transition-state theory on rev-vdW-DF2//r²SCAN+rVV10 predicts that the reaction Hf(NMe2)4 → C8H23HfN4* + H* (by C-H scission; Hf(NMe2)4 = tetrakis(dimethylamido)hafnium) at a full inhibitor layer of benzotriazole (bound by benzotriazole → C6H5N3*; 2.0 per nm²) on clean W(110) (at a gas pressure of 10 Pa, in a 1.48 nm² simulation cell) (remark: not checked against measurements; assumes that the H is carried off; with estimated vibrations) has a log₁₀ of the net reaction rate per surface site (s⁻¹) at 150 °C, side reactions ignored of -4.4, a log₁₀ of the net reaction rate per surface site (s⁻¹) at 250 °C, side reactions ignored of -4.9 and a log₁₀ of the net reaction rate per surface site (s⁻¹) at 350 °C, side reactions ignored of -5.1. HSE06 on r²SCAN geometries gives an H atom (neighbours Ga at 1.72 Å (which has 4 O), In at 1.93 Å (5 O); nearest O at 2.41 and 2.50 Å) at an O vacancy holding two H (charge +2; as one H on metal and a hydroxyl; the missing O was bonded to 2 In and 2 Ga; nearest metals Ga at 1.8 Å, In at 2.0 Å, Ga at 2.4 Å, In at 2.6 Å and In at 3.7 Å) in amorphous InGaZnO4 generated with a cooling rate of 270 K/ps (remark: such values missed their lab check, which had only other elements; a learned potential made the glass) a ²H quadrupole coupling constant C_Q of 0.079 MHz and a quadrupolar asymmetry parameter ηQ of 0.04. ωB97M-V/SMD//B3LYP-D4 predicts that the second transition state in the aqueous cleavage of the Si-O bond of Si(OH)3-OCH3 (a cluster model of deposited SiO2) by HF (3 further explicit waters, etchant at 1 mol/L, associative path; at this point: 2 H transfers) has a Wiberg bond index (WBI) for the Si-O bond to the departing group of 0.52, an IAO partial charge of the central Si of 1.90 e and a net atomic charge of the leaving O from IAO population analysis of -0.72 e. r2SCAN gives the (43-72) TB in h.c.p. Ru (remark: not checked against measurements) an interfacial work of separation of 5.02 J/m2. r2SCAN predicts that Al on Ti's site next to a vacancy of O in anatase TiO2 (space group I41/amd) (charge +1) (remark: such values missed their lab check; HSE06 may give another structure) has an initial-state O 1s core-level binding energy shift relative to the pristine crystal, averaged over 2 atoms at 3.5 Å from the defect center (higher value of 2 inequivalent site types at that distance) of 0.09 eV and an initial-state chemical shift of the oxygen 1s binding energy for one atom 4.9 Å from the centre of the defect, referenced to the perfect lattice of 0.61 eV. B3LYP-D4/C-PCM with no outer waters gives H4P2O7 (solvent: water) (singlet, closed by a hydrogen bond from an acidic OH to another of its oxygens, protonated at phosphoryl O ×4; ligand, in any protonation state: pyrophosphate) a largest harmonic vibrational wave number ν̃ of 3721 cm-1. r²SCAN+rVV10//rev-vdW-DF2 predicts that the reaction Ni(CH2CHCH2)(Cp)* → Ni(cyclo[CCHCHCHCH])(CH2CHCH2)* + H* on Al/Ni-terminated NiAl(110) precovered with 12.8 Al per nm² (in-plane cell area 0.94 nm²) (remark: the same calculation in rev-vdW-DF2 missed its lab check on clean surfaces' barriers) has a barrier height from the adsorbed reactant to the transition state of 1.15 eV and an Ea,app (from the gas-phase reactant) of 0.37 eV. HISS gives oxygen vacancy near the a-HfO2/a-Al2O3 interface (interface 2, depth 0.3 Å into a-Al2O3, CN(Al) = 1, CN(Hf) = 2, Fermi energy at the a-HfO2 VBM, molecular O2 as reference) (remark: one site in one model; the defect moves or rebonds away from this site; not converged with the cell's size; a lower structure may be missing; not checked against measurements) a defect formation energy E_f for q = +2 of -4.31 eV. r²SCAN on HSE06 geometries gives La on Zr's site in monoclinic ZrO2 (space group P21/c) (charge +1, spin 1, about C1 symmetry, nucleus: Zr with 7 O at 2.03 to 2.33 Å, 3.96 Å from the atom with the most spin) (remark: a lower, rearranged state exists; the isotropic part lacks core polarization; in a test radical the isotropic part was over 25% off the all-electron value) a ⁹¹Zr dipolar hyperfine term T (A∥ = a_iso + 2T) of -2.17 MHz. LAK on r²SCAN geometries gives an H atom (neighbours Ga at 1.57 Å (which has 3 O), In at 2.10 Å (5 O); nearest O at 2.56 and 2.56 Å) at an O vacancy holding one H (charge 0; as H on metal; the missing O was bonded to 1 In and 2 Ga; nearest metals Ga at 1.8 Å, In at 2.1 Å, Ga at 2.7 Å, Ga at 3.5 Å and Ga at 3.6 Å) in a-In-Ga-O (cation ratio In:Ga = 1:5) (remark: a learned potential made the glass; it may ionize in a larger cell; this form is never the stable one in HSE06) a s-channel spin population in the atom's projector augmented-wave sphere of 0.003 electrons. r²SCAN + T-matrix and Boltzmann transport predicts that C on O's site in MgO (space group Fm-3m) (neutral, 2 unpaired electrons, 1e20 defects/cm³) (remark: this method missed its lab check; leaves out scattering by the defect's spin or reorientation; the change in the bonds probably reaches beyond the atoms calculated) has an average phonon-defect relaxation rate 1/τ at 2 THz, force-constant change only of 0.40 ns⁻¹, an average phonon-defect relaxation rate 1/τ at 3 THz, force-constant change only of 2.2 ns⁻¹, an average phonon-defect relaxation rate 1/τ at 4 THz, force-constant change only of 8.0 ns⁻¹, an average phonon-defect relaxation rate 1/τ at 6 THz, force-constant change only of 45 ns⁻¹, an average phonon-defect relaxation rate 1/τ at 8 THz, force-constant change only of 77 ns⁻¹ and an average phonon-defect relaxation rate 1/τ at 12 THz, force-constant change only of 110 ns⁻¹. harmonic transition-state theory on rev-vdW-DF2 predicts that scission of surface-bound CCHCHCHCCHC into surface-bound CHCCHCHCHC and a carbon adatom on Rh(211) (remark: this method missed its lab check on barriers) has a log10 of the rate constant of the forward reaction in s⁻¹ at 200 °C of 0.2, a log10 of the rate constant of the forward reaction in s⁻¹ at 300 °C of 2.5, a log10 of the rate constant of the forward reaction in s⁻¹ at 400 °C of 4.1 and a log10 of the backward rate constant in site⁻¹ s⁻¹ at 300 °C and unit coverages of -2.2.